DFT results

Calculations on Fe on the vanadium site in ilmenite-type CuVO<sub>3</sub> [R-3] (1 in 8) with r²SCAN yield a lattice constant a of 4.949 Å, a lattice constant c of 13.96 Å, a mean distance from the doped site to its 3 nearest neighbours of 1.918 Å and a change in volume per atom of 0.107 %.